Calculated properties

Task: estimate the r2SCAN meta-GGA result for sodium silver fluoride (Na$_5$Ag$_2$F$_8$) in Cmmm (remark: the magnetic order is undecided).
Answer: largest atomic moment 0.38 μB, magnetisation 0.06 T, size of the spin polarisation at Fermi level 90 % and lead of parallel spins over the best other order 0.0 meV per magnetic atom